orthorhombic V5Ru in Cmmm, +1.5% isotropic strain within the (100) plane by DFT-r2SCAN (remark: without LO-TO splitting) → top zone-centre optical mode 296 cm^-1
trigonal Sc2AlN3 in P-3m1, +1.6% isotropic strain within the (0001) plane by DFT-PBEsol (remark: without LO-TO splitting) → top zone-centre optical mode 681 cm^-1
tetragonal Al2CO in I-42d, +1% uniaxial strain parallel to [100] by DFT-PBEsol (remark: without LO-TO splitting) → top zone-centre optical mode 801 cm^-1
rhombohedral CaGeO3 in R-3 by DFT-r2SCAN (remark: without LO-TO splitting) → top zone-centre optical mode 708 cm^-1
RbIrSe2 in R-3m by BLYP (remark: without LO-TO splitting) → top zone-centre optical mode 192 cm^-1
cubic Rb2AsAgCl6 in Fm-3m, at the lattice parameters of Rb2ScAgCl6 by CHGNet 0.3.0 (machine-learned potential) (remark: without LO-TO splitting) → top zone-centre optical mode 271 cm^-1
tetragonal ScPd5P in P4/mmm by DFT-PBEsol (remark: without LO-TO splitting) → top zone-centre optical mode 338 cm^-1
rhombohedral ScPt2Ga4 in R-3m by DFT-PBEsol (remark: without LO-TO splitting) → top zone-centre optical mode 267 cm^-1
orthorhombic Ba2Cu3S5 in Cmmm, +1% isotropic strain within the (001) plane by PET-MAD-S 1.6 (machine-learned potential) (remark: without LO-TO splitting) → top zone-centre optical mode 348 cm^-1
tetragonal Zr8Ni3Ge in P422, at the lattice parameters of Zr8Si3Ge by DFT-PBEsol (remark: without LO-TO splitting) → top zone-centre optical mode 217 cm^-1
monoclinic Ca2AlGeP in P21/m by PET-OMAD-S (machine-learned potential) (remark: without LO-TO splitting) → top zone-centre optical mode 379 cm^-1
Zr6Al2GaC3 in C2/m, -3% biaxial strain in the (001) plane, other dimensions held by DFT-PBEsol (remark: without LO-TO splitting) → top zone-centre optical mode 636 cm^-1
rhombohedral CdPb3S3Se in R3m by DFT-HSE06 (remark: without LO-TO splitting) → top zone-centre optical mode 242 cm^-1
Pt7Pd in Fm-3m by DFT-r2SCAN (remark: without LO-TO splitting) → top zone-centre optical mode 209 cm^-1
tetragonal Ca4PbTe5 in I4/mmm, at 1 GPa by DFT-PBEsol (remark: without LO-TO splitting) → top zone-centre optical mode 191 cm^-1
orthorhombic Ag2AsS3 in Imm2 by optB88-vdW (remark: without LO-TO splitting) → top zone-centre optical mode 341 cm^-1
Cs2LaAgI6 in P-3m1 by DFT-r2SCAN (remark: without LO-TO splitting) → top zone-centre optical mode 147 cm^-1
monoclinic InAlSe3 in C2/m, at 6 GPa by HSE06+D3(BJ) (remark: without LO-TO splitting) → top zone-centre optical mode 431 cm^-1
Ga2PAs in P3m1, +1.12% shear strain between [11-20] and [1-100] by MACE-MPA-0+D3(BJ) (machine-learned potential) (remark: without LO-TO splitting) → top zone-centre optical mode 365 cm^-1
AlB2-type MgB2 in P6/mmm, +1.5% shear deformation between [1-100] and [11-20] by WC (remark: without LO-TO splitting) → top zone-centre optical mode 683 cm^-1
CuAl2AsS2 in I-4m2 by PET-OMat-S (machine-learned potential) (remark: without LO-TO splitting) → top zone-centre optical mode 433 cm^-1
ZrPtSe2Te2 in P3m1 by rVV10 (remark: without LO-TO splitting) → top zone-centre optical mode 223 cm^-1
rhombohedral BaCu3Si in R3m by DFT-HSE06 (remark: without LO-TO splitting) → top zone-centre optical mode 304 cm^-1
tetragonal VPt in P4/mmm, -1% isotropic strain within the (001) plane by DFT-HSE06 (remark: without LO-TO splitting) → top zone-centre optical mode 242 cm^-1
FrRb3Br4 in Cmmm by DFT-HSE06 (remark: without LO-TO splitting) → top zone-centre optical mode 90 cm^-1
cubic CuZnBi in F-43m, at the lattice parameters of CuSnBi by DFT-HSE06 (remark: without LO-TO splitting) → top zone-centre optical mode 95 cm^-1
tetragonal MnPtCu2 in I4/mmm, +1.5% uniaxial strain parallel to [110] by DFT-PBEsol (remark: without LO-TO splitting) → top zone-centre optical mode 245 cm^-1
orthorhombic Sc2AgZn in Cmcm by PET-OMat-S (machine-learned potential) (remark: without LO-TO splitting) → top zone-centre optical mode 216 cm^-1
tetragonal FeSi2 in I4/mcm by DFT-r2SCAN (remark: not the ground state; without LO-TO splitting) → top zone-centre optical mode 428 cm^-1
trigonal HfTiVN3 in P3m1 by DFT-r2SCAN (remark: without LO-TO splitting) → top zone-centre optical mode 578 cm^-1
hexagonal Cr2InB in P63/mmc by PET-OMat-S (machine-learned potential) (remark: without LO-TO splitting) → top zone-centre optical mode 714 cm^-1
tetragonal Cs2MgSnTe4 in I-42m by DFT-r2SCAN (remark: without LO-TO splitting) → top zone-centre optical mode 247 cm^-1